First-principles data

1. 2H-AgNiO2 (P63/mmc), Mg substituting for Ag, 1 in 8: HSE06 density of states within about 0.4 eV of the Fermi energy 0.184 states/eV per atom, spin polarization ratio near the Fermi energy 99.15 %, net μ_spin per cell 9 Bohr magnetons, largest local magnetic moment (spin contribution) 1.566 Bohr magnetons